Computed values

rhombohedral AsLa8S3Te4 (R-3m, No. 166), neutral vacant lanthanum site (Va_La) (next to 3 S and 3 Te), 32-atom simulation cell, with respect to the elemental phases by PET-OMAD-S (machine-learned potential) -> E_f 1.95 eV
trigonal NbS7TeW3 (P3m1, No. 156), nitrogen incorporated on the sulfur sublattice (N_S) (site 4 of 7), 1/21 substitution by HISS -> near-Fermi-level density of states (DOS, window half-width ≈ 0.4 eV) 0.246 states/eV per atom
orthorhombic Mo3Te8V (Imm2, No. 44) by v2-sregTM -> near-Fermi-level density of states (DOS, window half-width ≈ 0.4 eV) 0.375 states/eV per atom, spin polarization P close to the Fermi level -12.35 %, maximum atom-resolved spin moment 0.906 μ_B
orthorhombic O3PbZr (Pbam, No. 55), phosphorus incorporated on the oxygen sublattice (P_O) (site 5 of 5), 1/24 substitution by r2SCAN+rVV10 -> energy of substitution 6.16 eV
SrMgGe (Pnma), (100) surface, 15.5 Å film by DFT (r2SCAN) -> average nearest-neighbor distance ⟨dNN⟩ 2.895 Å, film thickness measured between the outermost atomic centers 14.75 Å, shortest interatomic distance 2.597 Å
monoclinic ordered Hf0.75Zr0.25Cl2 (Cm, No. 8) by MACE-MPA-0+D3(BJ) (machine-learned potential) (remark: doubtful: it relaxed to a cell whose proportions differ from the given one's by over 8%) -> average volume per atom 22.7 Å³ per atom
SrPo (Fm-3m), (001) surface, 6.8 Å film by PBEsol+SOC -> ionization energy 3.96 eV
rhombohedral Ba2ClN (R-3m, No. 166), oxygen incorporated on the chlorine sublattice (O_Cl), with 25% oxygen by DFT (r2SCAN) (remark: doubtful) -> maximum atom-resolved spin moment 0.796 μ_B